First-principles data

Rb2Li5TlCo6W4O22 in P3 by r²SCAN+U → crystal density 5.06 g cm⁻³
Co2Al2S5 in #5 by r²SCAN → crystal density 3.06 g cm⁻³, energy relative to competing phases 25 meV atom⁻¹, atomization energy per atom 4.40 eV/atom
LaRuSiO5 in P21 by r²SCAN → crystal density 6.05 g cm⁻³, energy relative to competing phases 115 meV atom⁻¹, atomization energy per atom 6.26 eV/atom
Mg3ZnS4 in #215 by r²SCAN → crystal density 2.53 g cm⁻³, energy relative to competing phases 35 meV atom⁻¹, atomization energy per atom 3.77 eV/atom
K2NiAlO4 in I-4 by r²SCAN+U → crystal density 3.24 g cm⁻³, energy relative to competing phases 69 meV atom⁻¹
Y2ScH6 in #139 by r²SCAN → crystal density 3.91 g cm⁻³, energy relative to competing phases 17 meV atom⁻¹, atomization energy per atom 3.69 eV/atom, DOS at the Fermi level 0.23 per eV per atom
Ca3Co2O5 in Amm2 by r²SCAN+U → crystal density 4.04 g cm⁻³, energy relative to competing phases 57 meV atom⁻¹
Cs2CeF6 in #63 by r²SCAN+rVV10 → crystal density 5.08 g cm⁻³, energy relative to competing phases -36 meV atom⁻¹, atomization energy per atom 4.93 eV/atom
ScAg3GaBi3 in #6 by r²SCAN+rVV10 → crystal density 9.52 g cm⁻³, energy relative to competing phases 69 meV atom⁻¹, atomization energy per atom 3.21 eV/atom, DOS at the Fermi level 0.35 per eV per atom
Zn3PtO5 in #31, NSP calculation by r²SCAN → crystal density 7.63 g cm⁻³, atomization energy per atom 3.99 eV/atom
Pd5Ag2Si3 in P-1 by r²SCAN → crystal density 9.28 g cm⁻³, energy relative to competing phases 33 meV atom⁻¹
TiNb4S8 in R3m by r²SCAN → crystal density 4.79 g cm⁻³, energy relative to competing phases -18 meV atom⁻¹, atomization energy per atom 5.58 eV/atom, DOS at the Fermi level 0.08 per eV per atom